According to HSE06, a neutral vanadium vacancy (next to 3 C and 3 N) in Nb2VCN2 (space group P3m1, No. 156) (48-atom host supercell, chemical potentials taken from the elemental phases) (remark: doubtful: it includes the strain energy of another functional's geometry) has a defect formation energy of 4.19 eV.